[B3LYP] VY2AsO8 (I-4m2): calculated band gap = 5.4 eV
[HSE12s] RhBi4 (P4/nbm), (110) surface, 6.6 Å film: calculated band gap = 0.0 eV; vs measured: bulk RhBi4 (hexagonal): band gap = 0 eV (a metal, no gap)
[r2SCAN] Hf-Pd-Zn compound HfPd4Zn5 (P4/mmm), (101)-oriented surface, 9.1 Å thick: calculated band gap = 0.0 eV
[r2SCAN] sodium gold carbide NaAuC2 (P4/mmm): calculated band gap = 1.3 eV
[HSEsol] Cd2OSe(110) slab (Cmc21), 10.8 Å thick (remark: doubtful: the cells may differ in a second way, such as a distortion that only some of them made, so their differences needn't come from the stated change): calculated band gap = 1.5 eV
[HSE06] Ba-Pt-Ga compound BaPtGa2 (R-3m): calculated band gap = 0.0 eV
[HSE06] SrAu2Al2, (100) film, about 9 Å thick (on the ordered crystal's own axes), with In for the outermost Al: calculated band gap = 0.0 eV
[HISS] Sc3Mo4 (I4/mmm), (100) surface, 6.3 Å film: calculated band gap = 0.0 eV